Simulation summary

Calculations on trigonal rhenium(VI) fluoride (P-31m) with r²SCAN+D3(BJ) yield a lattice parameter a of 4.882 angstrom, a c of 4.592 angstrom, a crystal density of 5.260 g/cc and an avg. NN distance r_NN of 1.852 angstrom. Measurements on ReF6 (phase not stated) find a density of 4.06 g/cm³ (single crystal).

With r²SCAN, we obtain for CrB-type vanadium monoboride ([010] axis strained uniaxially by -4.5%) a maximum distance from V to its first-shell neighbors of 2.226 angstrom and a mean lateral strain ε_lat of 0.710 %.

Calculations on tetragonal Pt3AuZn4 (P4/mmm) with SCAN+rVV10 yield a DOS near E_F (about ±0.2 eV) of 0.232 states/eV per atom.

Calculations on rhombohedral Mg2Sc3GaO8 (R-3m) with GGA-PBEsol yield a heat of formation of -3.07 eV per atom.